[GGA-PBE] indium(III) antimonide (InSb), (110)-oriented film, about 11 Å thick, with As for the outermost Sb: IP = 4.49 eV
[GGA-PBE] PtNiAl3(11-20) surface [P3m1], 4.2 Å film: average nearest-neighbor distance ⟨d_NN⟩ = 2.487 Å, separation of the film's two opposite outermost atomic planes = 2.147 Å, smallest interatomic separation = 2.469 Å
[PET-MAD-S 1.6+D3(BJ) (machine-learned potential)] Re3S4Cl [P-1] (remark: without LO-TO splitting): ω_max(Γ) = 389 1/cm
[LDA] HfSSe, neutral selenium antisite on the sulfur site (site 1 of 3) in a sheet, 27-atom cell: geometric thickness (center to center of the outermost atoms) = 3.203 Å, average outward displacement of the defect's nearest neighbors = 0.015 Å, maximum host-atom displacement = 0.021 Å
[GGA-PBEsol] Cd2HgSeTe2(11-20) surface [P3m1], 9.0 Å film: conduction band minimum below the vacuum level = 4.22 eV
[PET-OMat-S (machine-learned potential)] WMo3 [R-3m], (0001) surface, 3.7 Å film: γ_surf = 2.99 J/m2
[PBE+D3(BJ)] GeSi4C5 [R3m], neutral Si vacancy (site 3 of 4), 40-atom cell: calculated largest gap near E_F = 0.653 eV, calculated occupied-unoccupied gap = 0.306 eV
[GGA-PBE] PtPdSi [F-43m], (110) surface, 10.1 Å film: calculated energy band gap = 0.00 eV
[PW91] Fe2Ni, (10-10)-oriented film, about 10 Å thick ({211} on the underlying cubic axes), with Mn for the outermost Fe: total magnetic moment per atom = 2.26 Bohr magnetons per atom
[rev-vdW-DF2] KSbSe2 [P2/c], (001) surface, 12.5 Å film (remark: doubtful: it includes the strain energy of another functional's geometry): γ_surf = 0.23 J/m2
[GGA-PBE] diamond-cubic Ge [Fd-3m], Si substituting for Ge, 1 in 32: a = 5.757 Å, mean dopant-site bond length (CN = 4) = 2.448 Å, relative variation of the volume per atom = -0.523 %
[GGA-PBEsol] InBeN(001) surface [Cmce], 10.1 Å film: γ_surf = 1.63 J/m2